DFT results

According to transition-state theory on optB88-vdW//r²SCAN+rVV10 (no better than guessing on published processes), the initial uptake of Mo(CO)6 with no inhibitor on bare Mo(110) versus amorphous SiO2 with 4.1 Si-CH3 per nm² (precursor at 10 Pa) (remark: r2SCAN+rVV10 missed its lab check on sticking probabilities; first steps on ideal surfaces, not a film's selectivity; one patch of a glass that a learned potential made; the slab may have a lower form; this approach missed its lab check on selectivity; uptake on Mo(110) may be too high) has a log10 of the uptake rate on Mo(110) over that on methylated SiO2 (150 °C) of 11.2, a log10 of the uptake rate on Mo(110) over that on methylated SiO2 (250 °C) of 9.6 and a log10 of the uptake rate on Mo(110) over that on methylated SiO2 (350 °C) of 8.6.